Calculated properties

Crystal	Space group	Functional	Result
LaAgTe2	P2/m	r2SCAN+SOC	depth of the split-off band below the valence-band maximum 0.66 eV; energy separation of the spin-split valence bands 0.00 meV; valence-band spin-splitting constant 0.00 eV Å; conduction-band spin splitting 0.00 meV; linear spin-splitting coefficient of the conduction band 0.00 eV Å
MgSnP2	I-42d	r2SCAN+SOC	depth of the split-off band below the valence-band maximum 0.072 eV; energy separation of the spin-split valence bands 0.00 meV; conduction-band spin splitting 0.00 meV
Rb3TeF	Pm-3m	r2SCAN+SOC	depth of the split-off band below the valence-band maximum 0.69 eV; energy separation of the spin-split valence bands 0.00 meV; valence-band spin-splitting constant 0.00 eV Å; conduction-band spin splitting 0.00 meV; linear spin-splitting coefficient of the conduction band 0.00 eV Å
ordered Cd0.5Zn0.5Te	P3m1	r2SCAN+SOC	depth of the split-off band below the valence-band maximum 0.82 eV; energy separation of the spin-split valence bands 0.00 meV; conduction-band spin splitting 0.00 meV; linear spin-splitting coefficient of the conduction band 0.10 eV Å
Hf2ZrNi4Bi2Sb2	I-42m	r2SCAN+SOC	depth of the split-off band below the valence-band maximum 0.068 eV; energy separation of the spin-split valence bands 32 meV; valence-band spin-splitting constant 0.34 eV Å; conduction-band spin splitting 0.00 meV
Li2ThSb2	P-3m1	r2SCAN+SOC	depth of the split-off band below the valence-band maximum 0.53 eV; energy separation of the spin-split valence bands 0.00 meV; valence-band spin-splitting constant 0.00 eV Å; conduction-band spin splitting 0.00 meV; linear spin-splitting coefficient of the conduction band 0.00 eV Å
Ge3Si13	P1	r2SCAN+SOC	depth of the split-off band below the valence-band maximum 0.096 eV; energy separation of the spin-split valence bands 0.00 meV; conduction-band spin splitting 0.00 meV
HfTiPd2Sn2	Pm	r2SCAN+SOC	depth of the split-off band below the valence-band maximum 0.059 eV; energy separation of the spin-split valence bands 8 meV; conduction-band spin splitting 0.00 meV; linear spin-splitting coefficient of the conduction band 0.09 eV Å
cubic triberyllium dinitride	-	r2SCAN+SOC	depth of the split-off band below the valence-band maximum 0.019 eV; energy separation of the spin-split valence bands 0.00 meV; valence-band spin-splitting constant 0.00 eV Å; conduction-band spin splitting 0.00 meV; linear spin-splitting coefficient of the conduction band 0.00 eV Å
LiYSc4S8	R3m	r2SCAN+SOC	depth of the split-off band below the valence-band maximum 0.082 eV; energy separation of the spin-split valence bands 0.00 meV; conduction-band spin splitting 0.00 meV
K4Sr(CN2)3	Im-3m	r2SCAN+SOC	depth of the split-off band below the valence-band maximum 0.012 eV; energy separation of the spin-split valence bands 0.00 meV; valence-band spin-splitting constant 0.00 eV Å; conduction-band spin splitting 0.00 meV; linear spin-splitting coefficient of the conduction band 0.00 eV Å
silver monoiodide	F-43m	r2SCAN+SOC	depth of the split-off band below the valence-band maximum 0.62 eV; energy separation of the spin-split valence bands 9 meV; conduction-band spin splitting 0.00 meV